DFT results

Q: What does r2SCAN give for S-doped Σ3 (112)[1-10] symmetric tilt grain boundary of fcc Cu (substitutional at a Cu site 2.5 Å from the GB plane, one solute per 0.63 nm²) (remark: this method missed its lab check)?
A: The segregation energy from a substitutional site in bulk Cu (negative if bound) is -0.29 eV.